Computed values

At the optPBE-vdW level, V2NiPt3Si6 [Fmm2] (remark: doubtful: it includes the strain energy of another functional's geometry) shows a mixing energy relative to VNi2Si3 and VPt2Si3 in the P-4m2 structure of 7.912 meV atom⁻¹.
At the HSE06 hybrid DFT level, ZnCu2Mg4(0001) surface [R-3m] (thickness t = 7.0 Å) shows a computed E_g of 0.00 eV.
According to DFT-LDA, the point defect Ir_Sr in infinite-layer CuSrO2 (site fraction 1/8) (remark: doubtful: it includes the strain energy of another functional's geometry) has a substitutional energy of 6.73 eV.
At the r2SCAN-L level, TiAl5 [C2/m] (remark: doubtful: it includes the strain energy of another functional's geometry) shows a ΔE_f of -0.15 eV/atom.
According to GGA-PBEsol, scheelite-type TcKO4(001) surface (thickness t = 6.3 Å) has an electron affinity (EA) of 4.10 eV.
According to HISS+SOC, Ga2InAl5Sb4As4 [P1] has a computed E_g of 0.75 eV.
At the PET-MAD-S 1.6 (machine-learned potential) level, the point defect P_As (3-fold site) in As3Se2 [R-3m] (site fraction 1/21) (remark: doubtful: it includes the strain energy of another functional's geometry) shows a substitutional energy of 0.13 eV.
According to r2SCAN meta-GGA, Hf4Ti4C5 [R3m] has a density of electronic states g(E) within roughly 0.4 eV on either side of the Fermi level of 0.433 states/eV per atom.